Computed values

Compound  Symmetry  Case  Theory  Remark  Result
monoclinic Sr$_4$PtPd  C2/m  -  HISS  -  V/N 40 Å³ per atom
monoclinic W$_2$SnS$_3$Se$_3$  Cm  (001) biaxial strain, ε = -1.6%  HSE06+D3(BJ)  -  calculated minimum vertical band gap 1.076 eV; E$_{strained}$ − E$_{unstrained}$ 7.786 meV atom⁻¹; ⟨σ$_∥$⟩ (tension positive) -4.108 GPa
tetragonal Ta$_3$AuZn$_2$  P4/mmm  -  SCAN  -  density of states N(E) averaged over approximately E$_F$ ± 0.2 eV 0.455 states/eV per atom
AlB2-type MgB$_2$  -  -  HSE03  -  density of states N(E) averaged over approximately E$_F$ ± 0.2 eV 0.192 states/eV per atom; average v$_F$ 9.813 10⁵ m/s
ScCuOTe  P4/nmm  -  DFT (LDA)  -  lowest zone-center optical phonon frequency (negative if imaginary) 65.17 1/cm
cubic LuCo$_4$Au  F$\bar{4}$3m  -  DFT-PBEsol  -  lowest zone-center optical phonon frequency (negative if imaginary) 108.3 1/cm
tetragonal CaCu$_2$SiS$_4$  I$\bar{4}$2m  -  DFT-PBEsol  -  lowest zone-center optical phonon frequency (negative if imaginary) 55.84 1/cm
orthorhombic PbCdTe$_2$  Pmc2$_1$  -  DFT-PBEsol  -  directionally averaged hole effective mass (harmonic mean) 0.434 m_0
tetragonal BaSrPF  P4/nmm  -  PET-MAD-S 1.6 (machine-learned potential)  -  V/N 28 Å³ per atom
orthorhombic Al$_5$Ge  Cmmm  -  DFT (r2SCAN)  -  V/N 16 Å³ per atom
tetragonal Al$_3$PSb$_2$  I$\bar{4}$m2  at 3 GPa  DFT (LDA)  -  calculated energy gap 0.8 eV
rhombohedral BaBiAsB$_2$O$_7$  R3  -  MS-PBEl  -  formation energy -2.0 eV/atom
Ga3Al2N4P  R3m  -1% biaxial strain in the (10-10) plane  PET-OMAD-S (machine-learned potential)  -  E$_{strained}$ − E$_{unstrained}$ 2.232 meV atom⁻¹; ⟨σ$_∥$⟩ (tension positive) -2.911 GPa
trigonal NbPtS$_3$Se  P3m1  -  r2SCAN+D3(BJ)  -  density of states N(E) averaged over approximately E$_F$ ± 0.2 eV 0.690 states/eV per atom
CsYSTe  R3m  -  DFT-PBEsol  -  static dielectric constant κ 14
tetragonal Hf$_4$RhIn  P4/mmm  -  r2SCAN+rVV10  doubtful: it includes the strain energy of another functional's geometry  formation energy -0.5 eV/atom